formula & space group & measured & method & remark & result \\
\hline
Y$_{23}$Fe$_8$SbO$_{48}$(100) & P1, triclinic & - & r²SCAN+U & - & E$_{surf}$ 1.05 J/m^2 \\
CaCu2 & Imma & - & DFT (r2SCAN) & - & formation energy from the elements -0.09 eV atom⁻¹ \\
Cd$_2$SnSe$_4$ & I$\bar{4}$, tetragonal & - & r²SCAN+rVV10 & - & formation energy from the elements -0.59 eV atom⁻¹ \\
TaRe$_4$N$_3$ & P$\bar{6}$m2, hexagonal & - & DFT (r2SCAN) & - & modulus of rigidity 222 GPa; Young's modulus 561 GPa \\
PdCuBe$_4$ & F$\bar{4}$3m, cubic & - & r²SCAN+rVV10 & - & formation energy from the elements -0.30 eV atom⁻¹ \\
SrCa(O$_2$)(OH)$_2$ & C2/m, monoclinic & - & DFT (r2SCAN) & - & net magnetic moment μ 0.00 Bohr magnetons per atom \\
Ba$_2$WRe$_2$O$_{12}$ & C2/c, monoclinic & - & DFT (r2SCAN) & - & mass density 5.54 g/cc; E$_{hull}$ (compound itself excluded from the hull) 27 meV atom⁻¹; crystal binding energy relative to isolated atoms 6.02 eV atom⁻¹ \\
LiIrSn$_2$ & P$\bar{3}$m1, trigonal & - & r²SCAN+rVV10 & - & formation energy from the elements -0.26 eV atom⁻¹ \\
YRu$_2$Sb & Fm$\bar{3}$m, cubic & - & r²SCAN+rVV10 & - & formation energy from the elements -0.46 eV atom⁻¹ \\
CaCu$_3$O$_4$ & Pm$\bar{3}$n, cubic & - & a learned potential, on slabs that it relaxed and DFT didn't & - & average surface energy of the equilibrium crystal shape from slabs relaxed with a machine-learned potential rather than DFT 1.38 J/m^2; percentage area of the dominant form in the equilibrium habit, from slabs optimised with a machine-learned interatomic potential and not DFT 95 %; equilibrium crystal shape (ECS) flatness (slabs relaxed by ML potential, not DFT) 1; elongation of the equilibrium crystal shape from slabs relaxed with a machine-learned potential rather than DFT 1; ECS sphericity from MLFF-relaxed slabs without DFT relaxation 0.95 \\
Al$_7$RuWSi$_{15}$O$_{42}$(O$_2$)$_3$ & P1, triclinic & - & r²SCAN+rVV10 & - & V/N 12.0 Å^3/atom \\
HfRu$_8$Si$_7$ & R$\bar{3}$m, rhombohedral & - & DFT (r2SCAN) & - & modulus of rigidity 112 GPa; Young's modulus 295 GPa \\
CaPtSiO5 & Pbam & - & DFT (r2SCAN) & - & K$_0$ 172 GPa \\
SrIn2S4 & Fddd & - & DFT (r2SCAN) & - & calculated bandgap 2.66 eV \\
AgCl & Cmcm & AgCl (phase not stated): smallest direct gap 5.46 eV (4.2 K, exciton peak plus binding energy, optical absorption) & r²SCAN+rVV10 & - & calculated minimum vertical gap between the valence and conduction bands 1.75 eV \\
Mn$_5$FeGe$_3$ & P6$_3$/mcm, hexagonal & - & DFT (r2SCAN) & the magnetic order is undecided & net magnetic moment μ 0.00 Bohr magnetons per atom \\